DFT results

ZnSbP (P3m1, #156) | HSE12 | density of states within about 0.2 eV of the Fermi energy 0.252 states/eV per atom | average electron speed at the Fermi level 10.71 10⁵ m/s
1T-PtSe₂ (P3̄m1, #164) | LDA | density of states within about 0.2 eV of the Fermi energy 0.249 states/eV per atom | average electron speed at the Fermi level 3.799 10⁵ m/s